r2SCAN ΔSCF on r2SCAN+rVV10 geometries predicts that a surface Cu atom (bonded to 11 Cu, and to Zn of the adsorbate; 1.1 Å below the adsorbate-free surface's top heavy atom) beside the adsorbed product of the step ZnEt2 → ZnEt* + Et* on adsorbate-free Cu(110) (coverage 0.93 per nm²) (remark: its lab check passed, but had no case like this; the product may have lower forms) has a core-level Cu 2p3/2 binding energy (from the Fermi level, calibrated to one measured line) of 932.86 eV, a core-level Cu 2p3/2 binding-energy shift (relative to the substrate's own line) of 0.06 eV, an initial-state part of the Cu 2p3/2 shift (relative to the substrate's own line) of 0.16 eV and a final-state (screening) part of the Cu 2p3/2 shift (relative to the substrate's own line) of -0.10 eV.